| formula | symmetry | system | method | remark | result |
|---|---|---|---|---|---|
| Co4 Ga3 Mn1 | Pmmm | - | MACE-MPA-0 (machine-learned potential) | - | atomic volume 12 Å³/atom |
| thiourea (CH4N2S) | Pnma | -1.2% uniaxial strain along [001] | HSE06+D3 | doubtful: the cell may not be fully relaxed | strain energy per atom -0.024 meV/atom; uniaxial tensile stress (negative in compression) 0.010 GPa |
| Ag5 F4 I1 | I4/m | +2.25% biaxial strain in the (001) plane | hybrid DFT (HSE06) | - | atomic volume 18 Å³/atom |
| Co2 Mo3 Ru10 Ta1 | I4/mmm | at 5 GPa | DFT (PBEsol) | - | atomic volume 13 Å³/atom |